We ran HSE12s+SOC on the (11-20) facet of rhombohedral LaPtPdIn [R3m] (6.9 Å thin film) and found that its WF is 3.47 eV.